Calculated properties

formula	space group	system	method	remark	result
CH3NC(CH3)N on the Ni/Si-terminated NiSi(010) surface (b < a < c setting)	-	-	RPBE//rev-vdW-DF2	the same calculation in rev-vdW-DF2 missed its lab check	formation energy E_f with respect to gaseous CH4, NH3 and H2 3.55 eV
otherwise bare Ge(001)-(2×1)	-	reaction SiH2Cl* → SiHCl* + H* (decomposition of an adsorbed fragment; the group's H moves to a surface Ge atom that is three or more bonds from its site, and its Si atom bonds to a surface Ge atom that is two bonds from its site) at the two atoms of one dimer (Ge-SiH2Cl and Ge-Cl), surface supercell of 2.56 nm²	r2SCAN+rVV10	a state with two lone dangling bonds may have a lower, spin-polarized form; other bonds change too; the reference surface relaxed to a lower form	d_H-Ge (new bond, final state) 1.54 angstrom; d_Si-Ge (new bond, final state) 2.44 angstrom
the gas-phase ion-pair formation e⁻ + CrO2Et2 → CrO2Et⁻ (rearranged) + C2H5⁺ + e⁻	-	-	r2SCAN-D4//ωB97X-D3(BJ)	not checked against measurements; the double hybrid and the other functionals disagree	0 K thermochemical limit for the reaction 8.26 eV
the reaction Al(CH3CH(CH2)CH3)(CH2CHCH2)* → Al(CH2CHCH2)* + CH3CH(CH2)CH3* on Al-terminated Ni2Al3(10-11)	-	-	harmonic transition-state theory on RPBE//rev-vdW-DF2	-	log10(k1/s⁻¹), forward step, T = 200 °C 3.9; log10(k1/s⁻¹), forward step, T = 300 °C 5.4; log10(k1/s⁻¹), forward step, T = 400 °C 6.4; log10 kb (s⁻¹ per site, unit coverages) at 300 °C 3.0
a regular Ge-Ge bond near the interface of nitrided GeO2 on Ge(001)	-	0.1 Å into the amorphous GeO2 from interface 2, at a site bonded to 3 Ge + 1 O	HSE06	one site in one model; one charge is only metastable; not converged with the cell's size; this method missed its lab check; includes rebonding	vertical (Franck–Condon) transition level from charge state -1 to 0, above EV of Ge 0.08 eV; Franck-Condon shift in the final state of the -1 → 0 charge transition 1.95 eV; 1D configuration coordinate offset ΔQ, charge states 0/-1 15.8 amu^½ Å
α-quartz SiO2	-	Sn-S pair (SnSi–SO), overall spin moment 0 μB when the defect charge is +2, 1 μB when it is +1, metastable arrangement when it is +2	HSE06	it has rearranged away from the named sites; one charge is never the lowest (negative U); one vibration describes it poorly; from an extrapolated curve; such barriers missed their lab check, and real ones can be far lower	non-radiative hole-capture barrier by Marcus theory, starting from charge state +1 0.49 eV
adsorbed C6H6 on Mo(321) with preadsorbed O at 16.2 atoms/nm²	-	A = 1.11 nm²	rev-vdW-DF2	-	net Bader charge of the adsorbate 0.24 e; adsorption-induced work function change -0.60 eV; highest harmonic vibrational frequency of the adsorbate 3109 cm-1
cleavage of the Si-H bond of SiH(GeH3)2-H (a cluster model of SiGe) by OH⁻ with N(CH3)4⁺ in aqueous solution	-	associative reaction path, 1 M etchant as a preformed complex, 3 added explicit waters	ωB97M-V/SMD//B3LYP-D4	this method missed its lab check; rough, as its top isn't a saddle	gas-phase electronic component of the free-energy barrier at 25 °C -33.5 kJ mol⁻¹; continuum solvation contribution to the Gibbs energy of activation at 25 °C 46.1 kJ mol⁻¹; zero-point energy contribution to the Gibbs free energy of activation at 25 °C -2.9 kJ mol⁻¹; thermal enthalpy part of the Gibbs energy barrier at 25 °C 1.7 kJ mol⁻¹; -TΔS term in the Gibbs free energy barrier at 25 °C 50.0 kJ mol⁻¹
mono-Cl-terminated Si(100)-(2×1) (one Cl bonded to each dimer atom)	-	etch step Cl(g) → Cl (on its neighbour Si), with the surface's Si-Si parted (the first reaction of Cl• near the C-Si back bond of (*Si)2CCl2; once the site has reacted with 1 Cl2; C in place of the reacting Si atom), cell area 1.18 nm²	RPBE//r2SCAN+rVV10	r2SCAN+rVV10 missed its lab check on barriers; a lower path may exist; another bond may react more easily; includes the strain of a crowded layer; its electronic state is in doubt; semilocal DFT tends to lower or remove radicals' barriers; the etchant has already bound at the start; the path was followed in a higher electronic state; the saddle covers only part of the step; the saddle may be that of another motion	energy barrier for the back reaction 0.98 eV
one C atom on ML h-BN (freestanding, no defects)	-	at the transition state for permeation	r2SCAN+rVV10	bonds of the sheet break open	highest harmonic vibrational frequency of the guest (sheet fixed) 1122 cm-1; wavenumber of the guest's 2nd highest vibration in the harmonic approximation (sheet immobilised) 644 cm-1; harmonic vib. freq. of the guest (3rd highest, fixed host) 321 cm-1
4H-SiC	P63mc	Sc on Si's site next to a vacancy of C, 4H polytype, charge -1, on the C site with 4 Si at 1.88 to 1.90 Å and the Si site with 4 C at 1.88 to 1.89 Å, atom: Si with 3 C at 1.90 to 1.91 Å, 1.9 Å from the defect	r2SCAN	the ground state's spin is unsure; the vacancy's electrons may be shared out unevenly	net Bader charge on Si in the ground state 1.62 e; shift in the QTAIM atomic charge of Si from its value in the defect-free crystal -1.11 e
gas-phase dissociative electron attachment e⁻ + Zr(NCO)(NMe2)3 → Zr(NCO)(NMe2)2⁻ + NMe2	-	-	B2GP-PLYP-D3(BJ)//ωB97X-D3(BJ)	not checked against measurements	0 K thermochemical limit for the reaction 3.47 eV
gaseous P(NHMe)3	-	name: tris(methylamino)phosphine	binary-encounter-Bethe (BEB) theory on G0W0 levels//ωB97X-D3(BJ)	not checked against measurements	electron energy at the ionization cross section maximum 72 eV
monoclinic ZrO2	-	vacancy-Si pair (VO–SiZr), charge -1, spin 1/2, on the O site with 3 Zr at a mean 2.09 Å, about C1 symmetry, nucleus: O with 3 Zr at 2.06 to 2.12 Å, 2.89 Å from the atom with the most spin	HSE06	-	oxygen-17 hyperfine interaction tensor eigenvalue closest to zero -28.4 MHz; ¹⁷O principal hyperfine coupling constant (middle by magnitude) -28.5 MHz; largest-magnitude principal value of the ¹⁷O hyperfine tensor -38.1 MHz; core-polarization contribution to the ¹⁷O isotropic hyperfine coupling constant 2.02 MHz
gas-phase allyl–chloride exchange CpMo(CO)2(allyl) + TiCl4 → CpMo(CO)2Cl + Ti(CH2CHCH2)Cl3	-	-	transition-state theory with Eckart tunneling on r2SCAN-D4//ωB97X-D3(BJ)	not checked against measurements	log₁₀[k∞(100 °C)/(cm³ molec⁻¹ s⁻¹)] -37.5; log₁₀[k∞(200 °C)/(cm³ molec⁻¹ s⁻¹)] -32.7; log₁₀[k∞(300 °C)/(cm³ molec⁻¹ s⁻¹)] -29.6; log₁₀[k∞(400 °C)/(cm³ molec⁻¹ s⁻¹)] -27.4
isolated h-BN monolayer	-	one impact of a neutral 25 eV Cl atom, incident along the normal, on a line that passes 0.71 Å from B at the top and 0.73 Å from N at the top, slab at 0 K, at the moment of the greatest force on the projectile	r2SCAN molecular dynamics	one trajectory, not a mean	instantaneous force on the projectile 35.5 eV/Å; internuclear distance between the projectile and the closest B atom 1.38 angstrom; depth of the projectile relative to the highest host atom (positive below, negative above) -1.08 angstrom; E_kin of the projectile 8.75 eV
elementary step Mo(NH3)(CO)4* → Mo(CO)4* + NH3* on the Mo/N termination of β-Mo2N(001)	-	-	RPBE//rev-vdW-DF2	only an estimate, as no saddle converged	energy barrier for the surface reaction from the adsorbed initial state 0.47 eV
the reaction N2H4* + F* → NH2NH* + HF* on Ir(211) precovered with 12.8 F per nm²	-	1.09 nm² cell	RPBE//rev-vdW-DF2	the layer rearranges into a higher form than its reference, and a lower one may exist; an adsorbed state may be short-lived	reverse activation energy relative to the separately adsorbed products 0.96 eV
InGaZnO4	P2/m, no. 10	W-Mg pair (WIn–MgZn), Ga and Zn ordered in rows, charge +2, spin 1/2, on the In site with 6 O at a mean 2.19 Å, about C1 symmetry, nucleus: W with 6 O at 1.92 to 2.04 Å, part of the defect and with the most spin	DD-PBE0 on HSE06 geometries	transition-metal guests' couplings missed their lab check; sensitive to the k-mesh; much of the isotropic part may be the PAW potential's error; the PAW potential made test molecules' isotropic parts too large; the orbital term is left out, and may be large; the isotropic part lacks core polarization	A_iso(¹⁸³W) -124 MHz
gaseous Co(CO)3(NO)	-	name: tricarbonyl(nitrosyl)cobalt	binary-encounter-Bethe (BEB) theory on G0W0 levels//ωB97X-D3(BJ)	not checked against measurements; spin-contaminated	total electron ionization cross section at 70 eV 15.1 Å²; total electron ionization cross section at 100 eV 15.8 Å²; total electron ionization cross section at 200 eV 14.1 Å²; total electron ionization cross section at 500 eV 9.19 Å²; total electron ionization cross section at 1000 eV 5.84 Å²
Pd2Si	P-62m, no. 189	Be at the Si position (BeSi), most favorable crystallographically distinct site	optB86b-vdW on r2SCAN geometries	not checked against measurements	solution energy of Be relative to bulk Be and bulk Si 0.72 eV
WS2 monolayer	-	etch step O3(g) → O (on 1 S) + O2 (near the surface, with no covalent bond to it) (O3 breaking its O-O bond), cell area 1.39 nm²	RPBE//r2SCAN+rVV10	not checked against measurements; a spin crossing wasn't calculated; its electronic state is in doubt	energy barrier for the back reaction 2.40 eV
the reaction SiH3CH3* → CH3* + SiH3* on Si-terminated TaSi2(10-12) precovered with 7.9 Br per nm²	-	1.53 nm² cell	harmonic transition-state theory on rev-vdW-DF2	this method missed its lab check on clean surfaces' barriers; the layer has a lower arrangement that the search missed; the surface itself rearranges; the layer rearranges into a higher form than its reference, and a lower one may exist; may include a further rebuilding of the surface	log10(reaction probability per collision from the gas) at 300 °C, site blocking by the layer ignored -36.0
a regular O atom near the interface of amorphous HfO2 on amorphous InGaZnO4	-	5.6 Å into the amorphous HfO2 from interface 2, total charge +1, reaction: O-H → H on another O, sought towards the channel's middle	HSE06	one path at one site in one model; not checked against measurements	forward activation energy 1.16 eV; barrier height for the reverse reaction 1.58 eV; energy of reaction (final minus initial state) -0.43 eV
polar orthorhombic (Pca21) Hf0.5Zr0.5O2 with Cr on 18.8% of the cation sites and compensating vacancies on 4.69% of the O sites	-	stress-free, one Hf13Zr13Cr6O61 SQS, homogeneous ferroelectric reversal, oxygen shifting across the cation planes via the Pbcm phase	PBEsol	not checked against measurements; an electronic state is unsure	switching barrier Eb 192.0 meV per formula unit; ΔE(reversed − initial), same dopant site occupancy 20.7 meV per formula unit; c-axis spontaneous polarization, half the polarization change on switching 80.9 μC cm⁻²
adsorbed Hf monomer on clean θ-TaN(0001) (Ta-terminated)	-	-	RPBE	the same calculation in r2SCAN+rVV10 missed its lab check on metal adatoms	adsorption energy relative to the free atom (negative = bound) -5.500 eV
encounter complex in the gas-phase protolytic reaction of ReCl5 with HCOOH yielding Re(HCOO)Cl4 and HCl	-	in the S = 1 spin state	PW6B95-D3(BJ)//ωB97X-D3(BJ) (ωB97X-V for some structures)	not checked against measurements; strong spin-orbit coupling is left out	enthalpy relative to the separated reactants at 298 K -67.3 kJ mol⁻¹
outward diffusion of S at the stepped Rh(211) surface	-	1.4 S atoms/nm², from its most stable site up to 2.15 Å deep to that on the surface	RPBE on rescaled rev-vdW-DF2 geometries	not checked against measurements; a host atom moved far off its site; the saddle leads to a state with a displaced host atom	overall activation energy (no ZPE) 0.21 eV
InGaZnO4:Br (R3m, 2.78% substitution on the O site, [Br] = 1.4×10²¹ cm⁻³)	-	layered host with Ga and Zn in separate planes, neutral periodic dopants, site surrounded by 1 Ga and 3 Zn, undoped r2SCAN lattice kept, Wyckoff site symmetry m, no SOC	TASK on r2SCAN geometries	not checked against measurements	cell volume times rms matrix element of the dopant potential between conduction states separated by 0.73 Å⁻¹ and lying 1.51 eV from the band edge 33 eV Å³
a-In–Ga–Zn–O with cation ratio In:Ga:Zn = 1:3:6	-	O atom (bonded to 1 Ga and 3 Zn at 1.83 to 2.06 Å), no defects, quench #7	r2SCAN with semicore states	such values missed their lab check; a learned potential made the glass	¹⁷O NMR quadrupolar coupling parameter C_Q 2.82 MHz
gas-phase electron-impact dissociative ionization e + PH2(NiPr2) → PH2⁺ + NiPr2 + 2e	-	-	B2GP-PLYP-D3(BJ)//ωB97X-D3(BJ)	not checked against measurements	0 K thermochemical limit for the reaction 12.49 eV
TiC	Fm-3m	K migration by the vacancy mechanism, on Ti's site, paired with a vacancy of Ti	r2SCAN	this method missed its lab check; an upper bound; a lower path may be missing	activation energy for diffusion with a frozen-in vacancy concentration 0.34 eV